DFT results

rock salt CsCl (Fm-3m) by DFT (PBE) -> lattice constant a 7.061 Å, density 3.177 g/cm³, mean distance to the nearest neighbour 3.530 Å, shortest distance between two atoms 3.530 Å [measured: a = 7.02 Å (β, rock salt, near transition point, 445 C), density 3.23 g/cm³ (halite type, high-temperature phase)]
monoclinic SnZnO3 (001) (C2/m), 22.6 Å film by DFT (PBEsol) -> ionization potential 7.78 eV